the reaction Ru(dmbd)(CO)3* → Ru(dmbd)(CO)2* + CO* on Ru(0001) precovered with 3.8 NH per nm², 1.59 nm² cell, dmbd: 2,3-dimethylbutadiene
functional: harmonic transition-state theory on r²SCAN+rVV10//rev-vdW-DF2
remark: the same calculation in rev-vdW-DF2 missed its lab check on clean surfaces' barriers; may be too fast, as any rise to the separated fragments isn't counted
log10 of the forward rate constant in s⁻¹ (200 °C): 10.3
log10 of the forward rate constant in s⁻¹ (300 °C): 10.8
log10 of the forward rate constant in s⁻¹ (400 °C): 11.1
log10 of the reaction probability per collision from the gas (300 °C, if the layer doesn't block it): 0.0

MoF₅* + BH₂* → MoF₄* + BH₂F* on Mo(110)
functional: harmonic transition-state theory on r²SCAN+rVV10//rev-vdW-DF2
remark: the same calculation in rev-vdW-DF2 missed its lab check on barriers; the saddle is only one stage's, and another may be higher; DFT didn't follow the whole path
log10 of the forward rate constant in s⁻¹ (200 °C, per site at unit coverages): 3.7
log10 of the forward rate constant in s⁻¹ (300 °C, per site at unit coverages): 5.3
log10 of the forward rate constant in s⁻¹ (400 °C, per site at unit coverages): 6.4
log10 of the backward rate constant in s⁻¹ (300 °C, per site at unit coverages): 4.2